DFT-PBEsol gives Li2AgAl (F-43m, #216) (keeping the Li2AgIn lattice) a N(E) within ~0.2 eV of EF of 0.349 states/eV per atom, an average electron speed at the Fermi level of 9.501 10⁵ m/s, an arithmetic mean of the Voigt and Reuss shear moduli of 22.85 GPa, a polycrystalline Young's modulus (Hill) of 55.09 GPa, a stiffness matrix element C11 of 45.35 GPa and a stiffness matrix element C12 of 24.13 GPa.
DFT-PBE predicts that W2Ni (Fm-3m, #225) has a N(E) within ~0.2 eV of EF of 1.255 states/eV per atom and an average electron speed at the Fermi level of 3.811 10⁵ m/s.
DFT-PBEsol gives NbTiSi2 (Cmmm, #65) (keeping the HfTiSi2 lattice) a N(E) within ~0.2 eV of EF of 0.634 states/eV per atom.
DFT-PBE predicts that Hf3Ru3As2P (P-6) (+3% biaxial strain in the (11-20) plane) has a N(E) within ~0.2 eV of EF of 0.532 states/eV per atom.